Calculated properties

Mg8Au6Al in R-3; r2SCAN; field gradient Vzz (Al): 3.50 ×10²¹ V/m²; field gradient's asymmetry (Al): 0.00; quadrupole coupling size (Al): 12.4 MHz; highest NQR line (Al): 3.73 MHz
Cl1 H1 Ra1 in P4/nmm; r2SCAN+rVV10; volume: 25 Å³ per atom
MgRhF6 (magnesium rhodium fluoride) in C2/m; r2SCAN+rVV10; mean Bader charge (Mg): 1.80 e; mean Bader charge (Rh): 2.05 e; mean Bader charge (F): -0.64 e
Sc2BiSb (scandium bismuth antimonide) in P63/mmc; r2SCAN+rVV10; shear modulus: 40.7 GPa; Young's modulus: 102 GPa; Poisson ratio: 0.25; density: 6.67 g/cm³; hydrostatic bulk modulus: 69.1 GPa; universal anisotropy index: 0.49
Au2 Gd1 O16 S4 in C2/m; r2SCAN; energy above hull: 0.0 meV/atom; cohesive energy: 4.39 eV/atom; density: 4.79 g/cm³; formation energy with spin-orbit coupling: -1.429 eV/atom
intermetallic Ba2Pt4AgZn3 in P-4m2; r2SCAN; absorption of a small sphere in water (400 to 700 nm): 19 μm²/μm³; absorption of a small sphere in water (700 to 1350 nm): 5.9 μm²/μm³
As3 Ga4 P1 in P-43m; r2SCAN; distance to the next valence band: 0.00 eV
C1 P2 Se3 Y6 in C2/m; r2SCAN; volume: 22 Å³ per atom